DFT results

compound; system; functional; remark; C_Q(¹⁷O) [MHz]; η (EFG)
amorphous InGaZnO4 generated with a cooling rate of 3 K/ps; "O atom (bonded to 1 In, 1 Ga and 1 Zn; 3.04 Å from the defect) at an O vacancy (charge 0; the missing O was bonded to 2 Ga and 1 Zn; nearest metals Ga at 1.4 Å, Zn at 1.4 Å, Ga at 2.1 Å, Zn at 3.5 Å and Zn at 3.6 Å)"; r2SCAN; "such values missed their lab check; a learned potential made the glass"; 3.36; 0.52